First-principles data

a-SiO2 with a low mass density, one Cl2 molecule; rev-vdW-DF2 on r2SCAN+rVV10 geometries (remark: not checked against measurements; the glass is a bond-switching model); activation energy for permeation, from the gas phase to the top of the easiest path through the glass (median of 5 cells): -0.02 eV; energy barrier for diffusion along the easiest path through the glass (highest point minus lowest-energy site, median of 5 supercells): 0.44 eV
borophosphosilicate glass with three B and two P to 14 Si (modelled as Si28B6P4O75), one CO2 molecule, at one cell's bottleneck, in a ring of 6 Si, 2 B and 8 O atoms, centred 2.46 Å from the nearest atom of the undisturbed glass, closest contact O to O 2.51 Å; r2SCAN on r2SCAN+rVV10 geometries (remark: not checked against measurements; the glass is a bond-switching model); activation energy for permeation, from the gas phase to the top of the easiest path through the glass: 1.13 eV; activation energy for diffusion, from the most stable site to the top of the easiest path through the glass: 1.31 eV
organosilicate glass (SiCOH) in porous form (methyl:Si = 2:3, cell formula Si27C18O45H54), one Kr atom, at the bottleneck of one simulation cell, centered 2.49 Å from the nearest atom of the unperturbed glass, shortest guest–host contact Kr···H 2.95 Å; rev-vdW-DF2 on r2SCAN+rVV10 geometries (remark: not checked against measurements; the glass is a bond-switching model); activation energy for permeation, from the gas phase to the top of the easiest path through the glass: -0.06 eV; activation energy for diffusion, from the most stable site to the top of the easiest path through the glass: 0.16 eV
amorphous sp²-BN, one Kr atom, in a ring of 7 B and 7 N atoms at the bottleneck of a single cell, with a closest contact of 2.43 Å (Kr–B), centered 1.55 Å from the nearest atom in the unperturbed amorphous structure; rev-vdW-DF2 on r2SCAN+rVV10 geometries (remark: not checked against measurements; the glass is a bond-switching model; bonds of the glass change); activation energy for permeation, from the gas phase to the top of the easiest path through the glass: 4.34 eV; activation energy for diffusion, from the most stable site to the top of the easiest path through the glass: 4.60 eV
amorphous Si40C44H60 (SiC:H, [H] = 42 at.%), one NH3 molecule; PBE0-D3(BJ) on r2SCAN+rVV10 geometries (remark: not checked against measurements; the glass is a bond-switching model; in some cells a lower path may be missing); activation energy for permeation, from the gas phase to the top of the easiest path through the glass (median of 5 cells): 1.12 eV; energy barrier for diffusion along the easiest path through the glass (highest point minus lowest-energy site, median of 5 supercells): 1.60 eV